Simulation summary

Formula & Symmetry & System & Theory & Result \\
\hline
hexagonal AlCa$_{3}$Na$_{3}$P$_{4}$ & P6$_{3}$mc, #186 & neutral Ca vacancy (VCa), 44-atom cell, chemical potentials of the pure elements & PBEsol & formation enthalpy 4.3 eV \\
monoclinic C$_{8}$Hf$_{5}$Ti$_{3}$ & Cm, #8 & - & r2SCAN & D(E) averaged from about 0.4 eV below to about 0.4 eV above E$_{F}$ 0.138 states/eV per atom \\
orthorhombic As$_{4}$Hf$_{3}$Ni$_{4}$ & Fmm2, #42 & neutral Hf vacancy (VHf) (site 1 of 2), 33-atom host supercell & HSE06 & calculated HOMO-LUMO gap 0.171 eV; M$_{tot}$ per cell 4 μB; maximum site-projected spin moment 0.924 μB \\
SrRuGe3 & P63/mmc & (10-10) surface, 10.6 Å film & r2SCAN & average distance from each atom to its closest neighbor 2.602 Å; z$_{max}$ − z$_{min}$ of the slab's atomic positions 9.327 Å; min. internuclear distance 2.410 Å \\
Sr4PSbI2 & P2/m & Sn substituting for Sb, 1 in 4 & r²SCANh & calculated largest gap near E$_{F}$ 1.057 eV; calculated HOMO-LUMO gap 1.057 eV; M$_{tot}$ per cell 1 μB; maximum site-projected spin moment 0.290 μB \\
WReS$_{3}$Se & Cm, No. 8 & freestanding sheet, 1-layer slab & r²SCAN+D3(BJ) & formation enthalpy -0.5 eV/atom \\
tetragonal AlGaHf(100) surface & P4/nmm, #129 & 3.8 Å thick & r²SCAN+SOC & work function 4.2 eV \\
monoclinic Fe$_{4}$GaZn(100) surface & C2/m, #12 & 3.5 Å thick & PBEsol+DMFT & max. long-lived d moment (PM state) 2.726 μB; maximum equal-time d-shell moment 2.851 μB \\